First-principles data

1. 2H-MoS₂ (P63/mmc) substitutionally doped with tellurium to 7.7×10²⁰ cm⁻³ (2.08% of the sulfur sites), non-SOC calculation, bulk layered phase, ordered array of charge-neutral dopants, undoped lattice constants from r2SCAN+rVV10: TASK on r²SCAN+rVV10 geometries (remark: not checked against measurements) scattering potential of the dopant for conduction electrons (product of cell volume and r.m.s. matrix element, wave vector change 1.32 Å⁻¹, 0.00 eV from the band edge) 64 eV Å³
2. anatase TiO2 (I41/amd) with Sn on 1.56% of the Ti sites (4.6×10²⁰ cm⁻³), periodic array of neutral dopants, at the undoped r2SCAN lattice, no spin-orbit coupling: r²SCAN (remark: not checked against measurements) scattering potential of the dopant for conduction electrons (product of cell volume and r.m.s. matrix element, wave vector change 0.66 Å⁻¹, 0.12 eV from the band edge) 61 eV Å³
3. heavily doped InP (F-43m) with 1.56% substitution of In by Sc ([Sc] = 3.1×10²⁰ cm⁻³), non-SOC calculation, ordered array of charge-neutral dopants, undoped r2SCAN+rVV10 cell parameters: r²SCAN (remark: not checked against measurements) scattering potential of the dopant for conduction electrons (product of cell volume and r.m.s. matrix element, wave vector change 0.93 Å⁻¹, 0.88 eV from the band edge) 110 eV Å³
4. 2H-MoTe₂ (P63/mmc) substitutionally doped with iodine to 5.4×10²⁰ cm⁻³ (2.08% of the tellurium sites), non-SOC calculation, bulk layered phase, ordered array of charge-neutral dopants, undoped lattice constants from r2SCAN+rVV10: r²SCAN on r²SCAN+rVV10 geometries (remark: not checked against measurements) scattering potential of the dopant for conduction electrons (product of cell volume and r.m.s. matrix element, wave vector change 0.59 Å⁻¹, 0.02 eV from the band edge) 24 eV Å³
5. 2H polytype of MoS₂ (P63/mmc) with tellurium replacing 6.25% of the sulfur (2.3×10²¹ dopant atoms per cm³), non-SOC calculation, bulk layered phase, ordered array of charge-neutral dopants, undoped lattice constants from r2SCAN+rVV10: HSE06 on r²SCAN+rVV10 geometries (remark: not checked against measurements) scattering potential of the dopant for conduction electrons (product of cell volume and r.m.s. matrix element, wave vector change 1.14 Å⁻¹, 0.02 eV from the band edge) 16 eV Å³
6. InN:Se (P6₃mc) with [Se] = 4.5×10²⁰ cm⁻³ (1.39% of N sites), periodic dopants in the neutral charge state, lattice vectors of the r2SCAN-relaxed undoped host, spin-orbit effects omitted: LAK on r²SCAN geometries (remark: not checked against measurements) scattering potential of the dopant for conduction electrons (product of cell volume and r.m.s. matrix element, wave vector change 0.37 Å⁻¹, 0.90 eV from the band edge) 33 eV Å³
7. wurtzite CdSe, space group P6₃mc (No. 186), doped with In at 1.39% of the Cd sites (2.4×10^20 cm^-3), non-SOC calculation, ordered array of charge-neutral dopants, undoped r2SCAN+rVV10 cell parameters: LAK on r²SCAN geometries (remark: not checked against measurements) scattering potential of the dopant for conduction electrons (product of cell volume and r.m.s. matrix element, wave vector change 0.30 Å⁻¹, 0.56 eV from the band edge) 250 eV Å³